Calculated properties

MACE-MPA-0+D3(BJ) (machine-learned potential) run on trigonal Ga2PAs [P3m1], +0.8% (0001) biaxial strain finished: strain energy = 1.465 meV/atom, average in-plane stress (tensile positive) = 1.344 GPa